Computed values

Ir2Rh (P-3m1), (10-10) surface, 9.3 Å film by HISS (remark: doubtful: it includes the strain energy of another functional's geometry) -> γ_surf 3.29 J m-2
corundum-type V2O3 (R-3c), (11-20) surface, 7.2 Å film by HISS (remark: doubtful: it includes the strain energy of another functional's geometry) -> γ_surf 1.77 J m-2
GdPt2Si2 (100) (No. 129), 6.3 Å film by HSEsol (remark: doubtful: it includes the strain energy of another functional's geometry) -> γ_surf 1.69 J m-2
Pd3AgTe (010) (No. 11), 4.7 Å film by HISS (remark: doubtful: it includes the strain energy of another functional's geometry) -> γ_surf 0.76 J m-2
MnGa2O4 (110) (No. 12), 5.7 Å film by r²SCAN+rVV10 (remark: not the ground state) -> γ_surf 1.16 J m-2
Zr2Co3Si4 (110) (No. 64), 4.8 Å film by PBEsol -> γ_surf 2.46 J m-2
La2BiS (R-3m), (10-10) surface, 7.6 Å film by SOGGA (remark: doubtful: it includes the strain energy of another functional's geometry) -> γ_surf 1.04 J m-2
Pb2HgS2I2 (C2/m), (010) surface, 6.6 Å film by PET-MAD-S 1.6+D3(BJ) (machine-learned potential) -> γ_surf 0.39 J m-2
CaZnAs (010) (No. 12), 4.2 Å film by PET-OMAD-S (machine-learned potential) -> γ_surf 0.65 J m-2
Ag2CdSiSSe3 (010) (No. 8), 8.2 Å film by HSE06 -> γ_surf 0.34 J m-2
ScGe2 (100) (No. 63), 5.8 Å film by BEEF-vdW (remark: doubtful: it includes the strain energy of another functional's geometry) -> γ_surf 1.41 J m-2
Sc4RhPd2Ag (10-10) (No. 166), 6.7 Å film by optB88-vdW (remark: doubtful: it includes the strain energy of another functional's geometry) -> γ_surf 1.51 J m-2
ScNi8P2 (001) (No. 12), 13.4 Å film by PBEsol -> γ_surf 2.17 J m-2
PtNi2Cu3 (11-20) (No. 187), 6.4 Å film by r2SCAN -> γ_surf 1.93 J m-2
Ti5Ni3 (110) (No. 123), 4.2 Å film by PBEsol -> γ_surf 2.02 J m-2
Ta4Al5 (110) (No. 139), 12.5 Å film by HSE06 (remark: doubtful: it includes the strain energy of another functional's geometry) -> γ_surf 2.56 J m-2
Ru2IrO6 (10-10) (No. 164), 11.9 Å film by r2SCAN -> γ_surf 1.59 J m-2
CaSc2In3 (110) (No. 123), 10.1 Å film by HSE12s (remark: doubtful: it includes the strain energy of another functional's geometry) -> γ_surf 0.78 J m-2
MgIr2Sn2 (10-10) (No. 164), 11.6 Å film by r²SCAN+SOC (remark: doubtful: it includes the strain energy of another functional's geometry) -> γ_surf 1.55 J m-2
Co2PtAl3 (101) (No. 123), 10.7 Å film by PBEsol -> γ_surf 2.54 J m-2
Ni2CuAl4 (11-20) (No. 166), 8.1 Å film by optB88-vdW (remark: doubtful: it includes the strain energy of another functional's geometry) -> γ_surf 1.60 J m-2
Hf4AuGeN2 (P-6m2), (11-20) surface, 8.0 Å film by HSEsol (remark: doubtful: it includes the strain energy of another functional's geometry) -> γ_surf 2.05 J m-2
Pt2Te (P63/mmc), (10-10) surface, 13.5 Å film by PET-OMat-S (machine-learned potential) -> γ_surf 1.18 J m-2
MnRu5Al4 (P4/mmm), (110) surface, 8.4 Å film by PBEsol -> γ_surf 2.57 J m-2
SrMgAg (100) (No. 129), 11.3 Å film by r²SCAN+SOC (remark: doubtful: it includes the strain energy of another functional's geometry) -> γ_surf 0.65 J m-2
InBiTe2 (11-20) (No. 166), 9.0 Å film by LAK (remark: doubtful: it includes the strain energy of another functional's geometry) -> γ_surf 0.17 J m-2
Sc3IrGa5 (10-10) (No. 189), 17.1 Å film by PET-MAD-S 1.6 (machine-learned potential) -> γ_surf 1.62 J m-2
MgSc5Ni4 (110) (No. 123), 8.9 Å film by SG4 (remark: doubtful: it includes the strain energy of another functional's geometry) -> γ_surf 1.39 J m-2
PbN3Br (010) (No. 62), 8.4 Å film by HSE06 -> γ_surf 0.09 J m-2
orthorhombic YNiO3 (100), 5.5 Å film by r2SCAN -> γ_surf 1.44 J m-2
ordered In0.25Ga0.5Al0.25P (11-20) (No. 156), 3.9 Å film by PET-OMat-S+D3(BJ) (machine-learned potential) -> γ_surf 0.77 J m-2
KNa2P (Pmmn), (100) surface, 14.7 Å film by r2SCAN -> γ_surf 0.50 J m-2